interstitial F in amorphous In-Zn oxide (In:Zn = 1:3), at a site where it rests at charge -1 as a fluoride ion, with F bonded to Zn at 2.09 Å, Zn at 2.10 Å, Zn at 2.21 Å, Fermi level at the conduction band minimum, against ½F2 by DD-PBE0 (remark: a learned potential made the glass; not checked against measurements; one site in one model) → defect formation energy E^f[X^q] for q = -1 -3.09 eV
CoF adspecies on the Si termination of CoSi2(111) by r2SCAN+rVV10//rev-vdW-DF2 (remark: the same calculation in rev-vdW-DF2 missed its lab check; some starts fell apart, so it may be short-lived) → formation energy with Co(s), HF(g) and H2(g) as reference states -0.62 eV
nitrogen-on-oxygen substitutional defect in InGaZnO4 (amorphous, low density, 5.24 g/cm³), mean over sites, Fermi level at the conduction band minimum, against ½N2 and ½O2 by DD-PBE0 (remark: a learned potential made the glass; not checked against measurements, and a related check on crystals missed; a single hole may be bound too weakly) → defect formation energy E^f[X^q] for q = 0 4.61 eV
Mo((CH3)3CN)(N(CH3)2)2 adsorbed on Mo(110) by RPBE//rev-vdW-DF2 (remark: the same calculation in rev-vdW-DF2 missed its lab check) → formation energy ΔEf with respect to solid molybdenum and gaseous CH4, NH3 and H2 7.73 eV
one added water molecule (whole or as two hydroxyls) in amorphous In-Zn oxide (In:Zn = 1:1), at a site beside a void where it rests at charge 0 as two hydroxyls, with O bonded to In at 2.12 Å, Zn at 2.16 Å, Zn at 2.29 Å, and O bonded to Zn at 2.04 Å, In at 2.29 Å, In at 2.33 Å, Fermi level at the conduction band minimum, against water vapour by HSE (remark: a learned potential made the glass; not checked against measurements, and a related check on crystals missed; without dispersion; one site in one model; includes a lasting rearrangement of the glass) → defect formation energy E^f[X^q] for q = 0 -0.59 eV
Ru(tmm)(CO)2 adsorbed on Ru(10-15), tmm: trimethylenemethane by rev-vdW-DF2 (remark: this method missed its lab check) → formation energy ΔEf with respect to solid ruthenium and gaseous CH4, H2O and H2 3.91 eV
self-trapped holes (a peroxide at charge +2) in amorphous In-Zn oxide (In:Zn = 1:5), on atoms within a few Å of an O site at the top of the valence band, originally bonded to Zn at 1.97 Å, Zn at 1.98 Å, Zn at 2.09 Å, In at 2.10 Å, Fermi level at the conduction band minimum, against the perfect film by DD-PBE0 (remark: a learned potential made the glass; not checked against measurements, and a related check on crystals missed; one site in one model) → defect formation energy E^f[X^q] for q = +2 3.44 eV
single H2O inserted into amorphous In-Ga-Zn oxide (10:1:1 cation ratio) as an intact molecule or an OH pair, at a site beside a void where it rests at charge 0 as two hydroxyls, with O bonded to Zn at 2.11 Å, In at 2.16 Å, In at 2.26 Å, and O bonded to Zn at 2.10 Å, In at 2.14 Å, In at 2.39 Å, Fermi level at the conduction band minimum, against water vapour by HSE06 (relaxed in HSE06) (remark: a learned potential made the glass; not checked against measurements, and a related check on crystals missed; without dispersion; one site in one model) → defect formation energy E^f[X^q] for q = 0 -0.94 eV
adsorbed BC on Al/Sc-terminated Al3Sc(111) by RPBE//rev-vdW-DF2 (remark: the same calculation in rev-vdW-DF2 missed its lab check) → formation energy w.r.t. BH3(g) + CH4(g) + H2(g) 1.35 eV
adsorbed Ti(HI)(NH)I3 on N/Ti-terminated TiN(100) by rev-vdW-DF2 (remark: this method missed its lab check) → formation energy ΔEf with respect to solid titanium and gaseous HI, NH3 and H2 -7.57 eV
Al(C2H5)Cp adsorbed on Al-terminated θ-CuAl2(001) by r2SCAN+rVV10//rev-vdW-DF2 (remark: the same calculation in rev-vdW-DF2 missed its lab check; a bond is so stretched that an adsorbate may be little more than its pieces) → formation energy with Al(s), CH4(g) and H2(g) as reference states 7.19 eV
CCHCHCHC/γ-TiAl(110) (Al-terminated) by optB88-vdW//rev-vdW-DF2 (remark: the same calculation in rev-vdW-DF2 missed its lab check) → formation energy referenced to gas-phase CH4 and H2 4.77 eV
adsorbed H atom on O-precovered Rh(111), O precoverage 6.0 × 10¹⁴ cm⁻², 1.01 nm² surface supercell by RPBE//rev-vdW-DF2 (remark: the same calculation in rev-vdW-DF2 missed its lab check on clean surfaces) → E_form (ref. H2(g)) -0.13 eV, coverage-induced change in adsorption energy from the clean surface (positive if weaker) 0.24 eV
adsorbed SiFCH3 on Ni/Si-terminated NiSi(111) by r2SCAN+rVV10//rev-vdW-DF2 (remark: the same calculation in rev-vdW-DF2 missed its lab check) → energy of formation from CH4(g), SiH4(g), HF(g) and H2(g) -1.94 eV
cyclo-CCCHCHCH_ads at the Al/Co-terminated CoAl(110) surface by r2SCAN+rVV10//rev-vdW-DF2 (remark: the same calculation in rev-vdW-DF2 missed its lab check; the slab's lower magnetic state isn't used) → formation energy referenced to gas-phase CH4 and H2 6.50 eV
CHC on Si-terminated TiSi(210) (b < c < a setting) by rev-vdW-DF2 (remark: this method missed its lab check) → formation energy referenced to gas-phase CH4 and H2 2.77 eV